| Crystal | Case | Method | Result |
|---|---|---|---|
| first intermediate in the aqueous cleavage of the Ge-O bond of GeF3-OSiH3 (a cluster model of SiGe's oxide) by F⁻ | 3 further explicit waters, etchant at 1 mol/L, associative path; at this point: adduct | ωB97M-V/SMD//B3LYP-D4 | Ge-O Wiberg bond order (bond to the leaving group) 0.68; intrinsic atomic orbital (IAO) charge on the Ge center 1.86 e; net atomic charge of the leaving O from IAO population analysis -0.97 e |
| first transition state in the aqueous cleavage of the Ge-O bond of Ge(OH)3-OSiH3 (a cluster model of SiGe's oxide) by HF | 3 further explicit waters, etchant at 1 mol/L, associative path; at this point: Ge-F forms and 2 H transfers | ωB97M-V/SMD//B3LYP-D4 | Ge-O Wiberg bond order (bond to the leaving group) 0.71; intrinsic atomic orbital (IAO) charge on the Ge center 1.77 e; net atomic charge of the leaving O from IAO population analysis -0.99 e; Wiberg bond index of the forming Ge–F bond 0.14 |
| first intermediate in the aqueous cleavage of the Ge-O bond of GeCl(OH)2-OGeH3 (a cluster model of GeO2) by H2O2 (keeping its O-O bond) | 3 further explicit waters, etchant at 1 mol/L, associative path; at this point: adduct | ωB97M-V/SMD//B3LYP-D4 | Ge-O Wiberg bond order (bond to the leaving group) 0.73; intrinsic atomic orbital (IAO) charge on the Ge center 1.61 e; net atomic charge of the leaving O from IAO population analysis -0.91 e |
| second transition state in the aqueous cleavage of the Ge-O bond of Ge(OH)3-OH by H2O2 (keeping its O-O bond) | 3 further explicit waters, etchant at 1 mol/L, associative path; at this point: H transfer | ωB97M-V/SMD//B3LYP-D4 | Ge-O Wiberg bond order (bond to the leaving group) 0.51; intrinsic atomic orbital (IAO) charge on the Ge center 1.73 e; net atomic charge of the leaving O from IAO population analysis -0.78 e |
| third intermediate in the aqueous cleavage of the Ge-O bond of Ge(OH)2F-OGe(OH)3 (a cluster model of GeO2) by water | 3 further explicit waters, in pure water, associative path; at this point: adduct | ωB97M-V/SMD//B3LYP-D4 | Ge-O Wiberg bond order (bond to the leaving group) 0.37; intrinsic atomic orbital (IAO) charge on the Ge center 1.79 e; net atomic charge of the leaving O from IAO population analysis -0.80 e |
| the second transition state in the aqueous cleavage of the Ge-O bond of GeCl2(OH)-OGeH3 (a cluster model of GeO2) by HF2⁻ | 3 further explicit waters, etchant at 1 mol/L, associative path; at this point: Ge-F forms and 3 H transfers | ωB97M-V/SMD//B3LYP-D4 | Ge-O Wiberg bond order (bond to the leaving group) 0.68; intrinsic atomic orbital (IAO) charge on the Ge center 1.47 e; net atomic charge of the leaving O from IAO population analysis -0.90 e; Wiberg bond index of the forming Ge–F bond 0.15 |
| TS1 (GeCl2(OH)-OGeH3 + HF, Ge–O cleavage, GeO2 cluster model, aq.) | 3 further explicit waters, etchant at 1 mol/L, associative path; at this point: Ge-F forms and 2 H transfers | ωB97M-V/SMD//B3LYP-D4 | Ge-O Wiberg bond order (bond to the leaving group) 0.79; intrinsic atomic orbital (IAO) charge on the Ge center 1.43 e; net atomic charge of the leaving O from IAO population analysis -0.90 e; Wiberg bond index of the forming Ge–F bond 0.14 |
| third transition state in the aqueous cleavage of the Ge-O bond of Ge(OH)3-OGeH3 (a cluster model of GeO2) by H2O2 (keeping its O-O bond) | 3 further explicit waters, etchant at 1 mol/L, associative path; at this point: H transfer | ωB97M-V/SMD//B3LYP-D4 | Ge-O Wiberg bond order (bond to the leaving group) 0.55; intrinsic atomic orbital (IAO) charge on the Ge center 1.71 e; net atomic charge of the leaving O from IAO population analysis -0.87 e |
| fourth transition state in the aqueous cleavage of the Ge-O bond of Ge(OH)2F-OSiH3 (a cluster model of SiGe's oxide) by HF2⁻ | 3 further explicit waters, etchant at 1 mol/L, associative path; at this point: Ge-O breaks | ωB97M-V/SMD//B3LYP-D4 | Ge-O Wiberg bond order (bond to the leaving group) 0.06; intrinsic atomic orbital (IAO) charge on the Ge center 1.83 e; net atomic charge of the leaving O from IAO population analysis -0.92 e |
| first intermediate (INT1) of the Ge(OH)3-OGe(OH)3 + HF2⁻ reaction in water (Ge–O bond cleavage, cluster model of GeO2) | 3 further explicit waters, etchant at 1 mol/L, associative path; at this point: adduct | ωB97M-V/SMD//B3LYP-D4 | Ge-O Wiberg bond order (bond to the leaving group) 0.55; intrinsic atomic orbital (IAO) charge on the Ge center 1.76 e; net atomic charge of the leaving O from IAO population analysis -0.93 e; Wiberg index of the Ge–F bond just formed 0.47 |
| third transition state in the aqueous cleavage of the Ge-O bond of Ge(OH)2F-OSiH3 (a cluster model of SiGe's oxide) by HCl | 3 further explicit waters, etchant at 1 mol/L, its parts already together, associative path; at this point: Ge-O breaks | ωB97M-V/SMD//B3LYP-D4 | Ge-O Wiberg bond order (bond to the leaving group) 0.16; intrinsic atomic orbital (IAO) charge on the Ge center 1.64 e; net atomic charge of the leaving O from IAO population analysis -0.88 e |
| the third transition state in the aqueous cleavage of the Ge-O bond of GeF3-OSiH3 (a cluster model of SiGe's oxide) by OH⁻ | 3 further explicit waters, etchant at 1 mol/L, associative path; at this point: 2 H transfers | ωB97M-V/SMD//B3LYP-D4 | Ge-O Wiberg bond order (bond to the leaving group) 0.42; intrinsic atomic orbital (IAO) charge on the Ge center 1.78 e; net atomic charge of the leaving O from IAO population analysis -0.91 e |
| third intermediate in the aqueous cleavage of the Ge-O bond of Ge(OH)2F-OSiH3 (a cluster model of SiGe's oxide) by water | 3 further explicit waters, in pure water, associative path; at this point: adduct | ωB97M-V/SMD//B3LYP-D4 | Ge-O Wiberg bond order (bond to the leaving group) 0.38; intrinsic atomic orbital (IAO) charge on the Ge center 1.78 e; net atomic charge of the leaving O from IAO population analysis -0.85 e |
| first transition state in the aqueous cleavage of the Ge-O bond of Ge(OH)3-OSiH3 (a cluster model of SiGe's oxide) by H2PO4⁻ | 3 further explicit waters, etchant at 1 mol/L, associative path; at this point: Ge-O forms | ωB97M-V/SMD//B3LYP-D4 | Ge-O Wiberg bond order (bond to the leaving group) 0.68; intrinsic atomic orbital (IAO) charge on the Ge center 1.75 e; net atomic charge of the leaving O from IAO population analysis -0.99 e; Wiberg bond index of the forming Ge–O bond 0.18 |
| the first transition state in the aqueous cleavage of the Ge-O bond of Ge(OH)3-OGe(OH)3 (a cluster model of GeO2) by HF | 3 further explicit waters, etchant at 1 mol/L, associative path; at this point: Ge-F forms | ωB97M-V/SMD//B3LYP-D4 | Ge-O Wiberg bond order (bond to the leaving group) 0.72; intrinsic atomic orbital (IAO) charge on the Ge center 1.76 e; net atomic charge of the leaving O from IAO population analysis -0.93 e; Wiberg bond index of the forming Ge–F bond 0.16 |
| the first intermediate in the aqueous cleavage of the Ge-O bond of Ge(GeH3)3-OH (a cluster model of germanium) by HF2⁻ | 3 further explicit waters, etchant at 1 mol/L, associative path; at this point: adduct | ωB97M-V/SMD//B3LYP-D4 | Ge-O Wiberg bond order (bond to the leaving group) 0.17; intrinsic atomic orbital (IAO) charge on the Ge center 0.48 e; net atomic charge of the leaving O from IAO population analysis -0.80 e; Wiberg index of the Ge–F bond just formed 0.47 |